* In4S3Se3 (R32), -3.6% biaxial strain in the (10-10) plane: PET-MAD-S 1.6 (machine-learned potential) total energy per atom referenced to zero strain 18.43 meV/atom, average in-plane stress (tensile positive) -3.352 GPa